When alpha-Mg2C3 is calculated with r2SCAN, the mean electron mass is 0.46 electron masses.